Simulation summary

Crystal & Space group & System & Functional & Formation energy [eV] \\
\hline
Y2Sc5InN8 & P4/mmm & Va_N[0] (next to 1 In, 4 Sc and 1 Y), 32-atom supercell, referenced to the pure elements & GGA-PBEsol & 2.75 \\